Computed values

At the r2SCAN on HSE06 geometries level, the vacancy-vacancy pair (V$_{\mathrm{Hf}}$–V$_{\mathrm{O}}$) in polar orthorhombic HfO$_{2}$ in Pca2$_{1}$ (charge -3, spin 1/2, on the O site with 3 Hf at a mean 2.10 Å, about C1 symmetry, nucleus: O with 2 Hf at 1.93 to 1.99 Å, 3.16 Å from the atom with the most spin) (remark: the electron may be partly the host's own; in a test radical the isotropic part was over 25% off the all-electron value) shows a ¹⁷O isotropic hyperfine coupling constant of -11.8 MHz and a ¹⁷O anisotropic HFCC A$_{aniso}$ (A∥ = A$_{iso}$ + 2A_aniso) of -1.70 MHz.
According to DFT-HSE06, F on O's site next to P on Si's site in α-quartz SiO2 in P3221 (charge +1, spin 1/2, about C1 symmetry, nucleus: O with 1 P at 1.53 Å and 1 Si at 1.68 Å, 1.53 Å from the atom with the most spin) (remark: this charge is never the stable one) has a ¹⁷O isotropic hyperfine coupling constant of -61.9 MHz, a ¹⁷O anisotropic HFCC A$_{aniso}$ (A∥ = A$_{iso}$ + 2A_aniso) of -19.0 MHz, an eQV_zz/h at the ¹⁷O nucleus of -7.17 MHz, a η$_{EFG}$ of 0.17, a net unpaired spin inside the atomic Voronoi polyhedron of 0.103 electrons and a site-projected net spin of s character (PAW sphere) of 0.007 electrons.
At the DFT-HSE06 level, the N-vacancy pair (N$_{\mathrm{O}}$–V$_{\mathrm{Al}}$) in alpha-Al$_{2}$O$_{3}$ (charge -1, spin 1/2, about C1 symmetry, nucleus: O with 3 Al at 1.76 to 1.83 Å, 2.76 Å from the atom with the most spin) shows a ¹⁷O isotropic hyperfine coupling constant of -2.83 MHz, a ¹⁷O anisotropic HFCC A$_{aniso}$ (A∥ = A$_{iso}$ + 2A_aniso) of -2.06 MHz, an eQV_zz/h at the ¹⁷O nucleus of 3.09 MHz, a η$_{EFG}$ of 0.64, a net unpaired spin inside the atomic Voronoi polyhedron of 0.011 electrons and a spin-up minus spin-down p occupation in the atom's PAW sphere of 0.009 electrons.
According to DD-PBE0 on HSE06 geometries, N on O's site next to a vacancy of O in monoclinic ZrO2 in P21/c (charge 0, spin 1/2, on the O site with 4 Zr at a mean 2.21 Å and the O site with 3 Zr at a mean 2.09 Å, about C1 symmetry, nucleus: O with 4 Zr at 2.17 to 2.29 Å, 6.12 Å from the atom with the most spin) has a ¹⁷O isotropic hyperfine coupling constant of -9.04 MHz, a ¹⁷O anisotropic HFCC A$_{aniso}$ (A∥ = A$_{iso}$ + 2A_aniso) of -1.00 MHz, an eQV_zz/h at the ¹⁷O nucleus of -0.89 MHz and a net unpaired spin inside the atomic Voronoi polyhedron of 0.008 electrons.